Simulation summary

According to DFT (r2SCAN), CoRuRh6 (P4/mmm) has a ρλ product along the least favorable axis of 7.56 ×10⁻¹⁶ Ω m².
At the DFT (r2SCAN) level, hexagonal Au₂Ag₃La₃ (P-62m) shows a ρλ product along the least favorable axis of 18.7 ×10⁻¹⁶ Ω m².
According to DFT (r2SCAN), tetragonal Mo₂Ta₃Ti (P4/mmm) has a ρλ product along the least favorable axis of 16.7 ×10⁻¹⁶ Ω m².
According to DFT (r2SCAN), tetragonal RuNi₃La₂Ge₄ (P-4m2) has a ρλ product along the least favorable axis of 98.7 ×10⁻¹⁶ Ω m².
According to DFT (r2SCAN), monoclinic In₂Zn₃Ba₂ (C2/m) has a ρλ product along the least favorable axis of 45.8 ×10⁻¹⁶ Ω m².
According to DFT (r2SCAN), orthorhombic Mo₂W₅Ta (Pbam) has a ρλ product along the least favorable axis of 11.0 ×10⁻¹⁶ Ω m².
At the r2SCAN+rVV10 level, AgPdTe4 (P2/m) shows a ρλ product along the least favorable axis of 25.3 ×10⁻¹⁶ Ω m².
According to DFT (r2SCAN), monoclinic Al₃Hf₄Y₂N₃ (C2/c) has a ρλ product along the least favorable axis of 40.6 ×10⁻¹⁶ Ω m² and a current spin polarization of 15 %.
At the DFT (r2SCAN) level, tetragonal Al₄Ga₄Zn (I4/mmm) shows a ρλ product along the least favorable axis of 6.57 ×10⁻¹⁶ Ω m².
At the DFT (r2SCAN) level, tetragonal AuPt₂Rh (P4/mmm) shows a ρλ product along the least favorable axis of 9.97 ×10⁻¹⁶ Ω m² and a current spin polarization of 9 %.
According to DFT (r2SCAN), rhombohedral CrMn₃Se₆ (R-3) has a ρλ product along the least favorable axis of 51.1 ×10⁻¹⁶ Ω m² and a current spin polarization of 100 %.
According to DFT (r2SCAN), monoclinic Pd₇Ti₃ (C2/m) has a ρλ product along the least favorable axis of 43.1 ×10⁻¹⁶ Ω m².
At the DFT (r2SCAN) level, monoclinic ZnIr₂Ni (C2/m) shows a ρλ product along the least favorable axis of 13.7 ×10⁻¹⁶ Ω m² and a current spin polarization of 12 %.
According to DFT (r2SCAN), rhombohedral SnZn₂Au₄Cu (R-3m) has a ρλ product along the least favorable axis of 10.5 ×10⁻¹⁶ Ω m².
According to DFT (r2SCAN), Rh4PdBe5 (P4/mmm) has a ρλ product along the least favorable axis of 12.0 ×10⁻¹⁶ Ω m².
According to DFT (r2SCAN), tetragonal Al₂Cu₅Fe (P4/mmm) has a ρλ product along the least favorable axis of 13.5 ×10⁻¹⁶ Ω m² and a current spin polarization of 63 %.
At the DFT (r2SCAN) level, orthorhombic RhZr (Cmcm) shows a ρλ product along the least favorable axis of 18.5 ×10⁻¹⁶ Ω m².
According to DFT (r2SCAN), orthorhombic In₄Au₄Sr₃ (Immm) has a ρλ product along the least favorable axis of 27.4 ×10⁻¹⁶ Ω m².
According to DFT (r2SCAN), CaLaRu2Si4 (Pm) has a ρλ product along the least favorable axis of 55.4 ×10⁻¹⁶ Ω m².
At the DFT (r2SCAN) level, Ba2PdRuO6 (I4/m) shows a ρλ product along the least favorable axis of 742 ×10⁻¹⁶ Ω m².
At the DFT (r2SCAN) level, tetragonal In₃Pt₄MgBa₂ (P-4m2) shows a ρλ product along the least favorable axis of 27.7 ×10⁻¹⁶ Ω m².
At the r2SCAN+rVV10 level, Cu2SbSe3 (C2/m) shows a ρλ product along the least favorable axis of 58.2 ×10⁻¹⁶ Ω m².
At the DFT (r2SCAN) level, monoclinic Nb₂Ta₄Ge₃C₃ (C2/c) shows a ρλ product along the least favorable axis of 16.3 ×10⁻¹⁶ Ω m².
According to DFT (r2SCAN), Nb3Ru (P4/mmm) has a ρλ product along the least favorable axis of 11.6 ×10⁻¹⁶ Ω m².
According to DFT (r2SCAN), Hf2AuC (Cmcm) has a ρλ product along the least favorable axis of 28.1 ×10⁻¹⁶ Ω m².
At the DFT (r2SCAN) level, Y3Cu2Ga7 (Cmmm) shows a ρλ product along the least favorable axis of 39.7 ×10⁻¹⁶ Ω m².
At the DFT (r2SCAN) level, tetragonal Fe₄GdSrC₄ (P4/mmm) shows a ρλ product along the least favorable axis of 43.3 ×10⁻¹⁶ Ω m² and a current spin polarization of 0.0 %.
At the DFT (r2SCAN) level, orthorhombic Au₆Ag₂Ge (Cmmm) shows a ρλ product along the least favorable axis of 15.9 ×10⁻¹⁶ Ω m².
At the DFT (r2SCAN) level, tetragonal In₄Au₃PtBa₂ (P-4m2) shows a ρλ product along the least favorable axis of 28.1 ×10⁻¹⁶ Ω m².
According to DFT (r2SCAN), HfZr3N (Cm) has a ρλ product along the least favorable axis of 82.9 ×10⁻¹⁶ Ω m².
According to DFT (r2SCAN), trigonal Sn₂Al₂Ca (P-3m1) has a ρλ product along the least favorable axis of 105 ×10⁻¹⁶ Ω m².
At the DFT (r2SCAN) level, monoclinic SnAu₄Ba (C2/m) shows a ρλ product along the least favorable axis of 27.5 ×10⁻¹⁶ Ω m².